{"compound": "MgScAlHfO6", "space_group": "R3", "method": "DFT-r2SCAN", "average volume per atom [Å³ per atom]": 11}
{"compound": "CaBrCl", "space_group": "Cmmm", "method": "DFT (LDA)", "average volume per atom [Å³ per atom]": 29}
{"compound": "copper metavanadate", "space_group": "P-1", "system": "-2% strain applied along the [001] axis", "method": "DFT-PBEsol", "average volume per atom [Å³ per atom]": 12}
{"compound": "ordered GaAs0.2Sb0.8", "space_group": "I-4", "system": "(110) plane strained biaxially by +0.75%", "method": "MACE-MPA-0 (machine-learned potential)", "average volume per atom [Å³ per atom]": 29}